Zn$_5$S$_2$Se$_2$Te (I$\bar{4}$m2), uniaxial [001] strain of +3%, laterally clamped / DFT (PBEsol) / avg. NN distance r$_{NN}$ 2.435 angstrom / d$_{min}$(Se–first shell) 2.464 angstrom / maximum distance from Se to its first-shell neighbors 2.465 angstrom